DFT results

compound	case	theory	remark	result
amorphous HfO2 (6.7 OH per nm²) that has undergone O-H* + WF6 → O-WF5* + HF	reaction WF5* + H2 → WHF4* + HF, 1.19 nm² supercell	r²SCAN+rVV10	one patch of a glass that a learned potential made; the precursor's own reaction is doubtful	q_B(reacting W, TS) from Bader charge analysis 3.23 e; q_B(reacting F, TS) from Bader charge analysis -0.69 e
clean (100) surface of TiN	inhibitor layer of tris(dimethylamino)(methyl)silane (bound by SiMe(NMe2)3 → SiC7H20N3* + ½ H2), 1.78 nm² supercell	rev-vdW-DF2//r²SCAN+rVV10	r2SCAN+rVV10 missed its lab check on layers' densities and losses; its electronic state is in doubt; this layer may not form	saturated surface coverage, with filling stopped when sites run out or the energy gain per further molecule is more than 0.5 eV below that of the first 1.1 molecules per nm²
dried non-crystalline SiO2 featuring exposed, strained Si sites and free OH groups at an areal density of 1.4 nm⁻²	reaction RuCp2 → Ru(C5H5)* + C5H5* (opening one of the surface's Si-O bonds; RuCp2 = bis(cyclopentadienyl)ruthenium), lateral cell area 1.45 nm², under 10 Pa of gas	transition-state theory on rev-vdW-DF2//r²SCAN+rVV10	this method missed its lab check on sticking probabilities; an unconfirmed saddle; one patch of a glass that a learned potential made; the slab has a lower form; with estimated vibrations	Arrhenius activation energy of the reaction from the adsorbed state at 250 °C 1.10 eV; log10[k(250 °C)/s⁻¹] for the adsorbed precursor state reacting 1.6; log10 k_r (reverse reaction, k_r in s⁻¹) at 250 °C 10.0; log10 of the site-normalised forward rate (s⁻¹) at 250 °C, reverse step neglected -4.7
W(110) (clean surface)	reaction [C4H9S]* + MoO2(acac)2 → acac* + [C4H9S]MoO2(acac) (MoO2(acac)2 = bis(acetylacetonato)dioxomolybdenum) at a full inhibitor layer of butanethiol (bound by BuSH → C4H9S* + ½ H2; 6.1 per nm²), 1.48 nm² supercell	optB88-vdW//r²SCAN+rVV10	not checked against measurements; from a constrained structure, not a true saddle; its electronic state is in doubt	apparent barrier (transition state vs. separated reactants) 7.72 eV; activation energy from the adsorbed state 8.61 eV
Ru(0001) (clean surface)	reaction Ru(tmm)(CO)3 → Ru(tmm)(CO)2* + CO* (Ru(tmm)(CO)3 = tricarbonyl(trimethylenemethane)ruthenium) at a full inhibitor layer of 1-hexene (bound by BuCHCH2 → C6H11* + ½ H2; 4.4 per nm²), less one molecule per cell,, lateral cell area 1.57 nm², under 10 Pa of gas	transition-state theory on rev-vdW-DF2//r²SCAN+rVV10	not checked against measurements; from a constrained structure, not a true saddle; other bonds change too; the inhibitors move aside, over an unknown barrier; the top may be a constrained point on the way into the layer; the top may be too high; with estimated vibrations	base-10 logarithm of the per-site net rate in s⁻¹ at 150 °C, assuming no competing reactions -13.7; base-10 logarithm of the per-site net rate in s⁻¹ at 250 °C, assuming no competing reactions -11.3; base-10 logarithm of the per-site net rate in s⁻¹ at 350 °C, assuming no competing reactions -9.6
Cu(111) (clean surface)	reaction HfCl4 → HfCl3* + Cl* at a full inhibitor layer of phenylphosphonic acid (bound by PhPO3H2 → PC6H6O3* + ½ H2; 4.7 per nm²), less one molecule per cell,, 1.48 nm² supercell	r²SCAN+rVV10	the inhibitors move aside, over an unknown barrier	q_B(reacting Cu, TS) from Bader charge analysis 0.12 e; q_B(reacting Hf, TS) from Bader charge analysis 2.57 e; q_B(reacting Cl, TS) from Bader charge analysis -0.58 e
amorphous MoO3 with 4.1 OH per nm² (a model of molybdenum's native oxide)	reaction O-H* + MoCl5 → O-MoCl4* + HCl at a full inhibitor layer of bis(dimethylamino)dimethylsilane (bound by SiMe2(NMe2)2 + H* → SiC4H12N* + C2H7N; 2.0 per nm²), 1.46 nm² cell, gas at 10 Pa	transition-state theory on optB88-vdW//r²SCAN+rVV10	not checked against measurements; from a constrained structure, not a true saddle; its electronic state is in doubt; one patch of a glass that a learned potential made; with estimated vibrations	log10 k_r (reverse reaction, k_r in s⁻¹) at 400 °C 9.5; log10 of the reactive uptake coefficient at 400 °C -2.3